Ba2SrSn2Sb4 in C2/m, (010) surface plane, 10.7-Å-thick slab
functional: PET-OMat-S (machine-learned potential)
specific surface energy: 0.4 J/m^2

Sc3SnO in Pm-3m, C substituting for O, 1 in 8
functional: DFT-r2SCAN
substitution energy E_sub: 3.4 eV

BaIr8P4 in I4/m, (110) surface, 22.0 Å film
functional: DFT (LDA)
remark: doubtful: it includes the strain energy of another functional's geometry
specific surface energy: 2.5 J/m^2

FePd4 in I4/m, (110) surface plane, 8.6-Å-thick slab
functional: DFT-PBEsol
magnetic moment: 0.9 μB/atom

Sc5Ge3 in P6_3/mcm, aluminum-for-germanium substitution (Al_Ge), sublattice concentration 1/12
functional: DFT-PBEsol
near-Fermi-level density of states (DOS, window half-width ≈ 0.4 eV): 0.700 states/eV per atom

Li2TeF6 in P-31m, (10-11) surface, 9.6 Å film
functional: DFT-PBEsol
ionisation energy: 7.2 eV

Hf3TaS2Se6 in P2/m
functional: r2SCAN+D3(BJ)
mean interlayer d-spacing: 6.151 Å

CdSn5TeS5 in Cm
functional: SevenNet-l3i5 (machine-learned potential)
Debye characteristic temperature from elastic data: 162.4 K

AcZnAsO in P4/nmm, (101) surface, 7.6 Å film
functional: DFT-HSE06
ionisation energy: 2.9 eV

Nb2Co3Sn, slab model of the (10-10) surface, thickness ≈ 9 Å, indices referred to the ordered cell, Ni substituted for the outermost Co
functional: HSE03+SOC
electron work function: 4.3 eV

BaPdIn in C2/m
functional: DFT (LDA)
remark: doubtful: it includes the strain energy of another functional's geometry
E_f: -0.6 eV/atom

VCl3 in P-31m, sheet, 2 layers
functional: PBEsol+SOC
near-Fermi-level density of states (DOS, window half-width ≈ 0.2 eV): 1.051 states/eV per atom
largest on-site spin moment: 1.868 μ_B
largest absolute orbital contribution to an atom's magnetic moment: 0.064 μ_B

Mn2Rh3Ge, slab model of the (010) surface, thickness t ≈ 13 Å (ordered-cell indices)
functional: DFT-r2SCAN
magnetic moment: 1.5 μB/atom

Pb3SSeTe in P3m1, Bi substituting for Se (site 2 of 2), 1 in 6
functional: DFT (LDA)
remark: doubtful
total spin moment m_s of the cell: 0.246 μ_B
largest on-site spin moment: 0.060 μ_B

Cu11Al in P-62m
functional: DFT-r2SCAN
a-axis lattice constant: 4.405 Å
c lattice constant: 8.323 Å
density ρ: 8.620 g cm⁻³
average nearest-neighbor distance ⟨d_NN⟩: 2.535 Å
shortest interatomic distance: 2.532 Å

BSe in R3m
functional: rVV10
E_f: -0.1 eV/atom

Cu2ZnAsS4 in I-42m, chlorine-for-sulfur substitution (Cl_S), sublattice concentration 1/16
functional: r2SCAN+SOC
near-Fermi-level density of states (DOS, window half-width ≈ 0.4 eV): 0.273 states/eV per atom

1T-NbS2, bromine-for-sulfur substitution (Br_S), sublattice concentration 1/18
functional: r2SCAN+D3(BJ)
substitution energy E_sub: -0.6 eV

InGa2PAs2 in Cm, neutral phosphorus antisite on the arsenic site (P_As) (next to 3 Ga and 1 In), 36-atom supercell, referenced to the pure elements
functional: DFT-HSE06
remark: doubtful: it includes the strain energy of another functional's geometry
formation energy E_f: 0.0 eV

Hf4NiAl in P4/mcc, neutral nickel antisite on the aluminum site (Ni_Al), 24-atom supercell, referenced to the pure elements
functional: DFT-r2SCAN
formation energy E_f: 0.5 eV

CdMnBr4 in R-3m
functional: rev-vdW-DF2
largest on-site spin moment: 4.416 μ_B

D03-ordered Fe3Al, magnesium-for-aluminum substitution (Mg_Al), sublattice concentration 1/8
functional: PET-OMat-S (machine-learned potential)
substitution energy E_sub: 1.7 eV

SrCuF4 in I4/mcm, sulfur-for-fluorine substitution (S_F), sublattice concentration 1/16
functional: B1WC
remark: doubtful
theoretical maximum gap around the Fermi energy: 2.394 eV
theoretical electronic gap between occupied and empty levels: 1.621 eV
total spin moment m_s of the cell: 1 μ_B
largest on-site spin moment: 0.896 μ_B

La3Ga4Cl in I4/mcm, indium-for-gallium substitution (In_Ga), sublattice concentration 1/16
functional: r2SCAN+SOC
near-Fermi-level density of states (DOS, window half-width ≈ 0.4 eV): 0.350 states/eV per atom